First-principles data

interstitial N at the metastable form of the coincidence interface of tetragonal MoSi2(110) with O-terminated α-quartz SiO2(0001), areal solute density 1/1.59 nm⁻², commensurate 9:7 surface cells, θ = 19°, ε(SiO2) = 4.4%, 4% / DFT-r2SCAN (remark: not checked against measurements; an idealized interface, with no sites tried inside the SiO2; the partner has distorted; the clean interface may be only metastable; may not be fully relaxed; the host has moments that may be an artifact; the conductor would break within itself first; the fracture surfaces are metastable; the bare oxygen-rich face may have a lower form) / free surface segregation energy, bulk MoSi2 interstitial site → MoSi2 fracture surface (negative when surface-bound) -3.85 eV
interstitial C at the coincidence interface of tetragonal MoSi2(110) with Ti(0001), one solute atom per 0.71 nm², matched at 4:9 surface cells, rotated by 0.1°, Ti strained by 2.8% and 2.5% / DFT-r2SCAN (remark: not checked against measurements; an idealized interface, with no sites tried inside the Ti; the conductor would break within itself first) / free-surface segregation energy from an interstitial site in bulk MoSi2 (negative if bound) (solute on the Ti fracture surface) -5.33 eV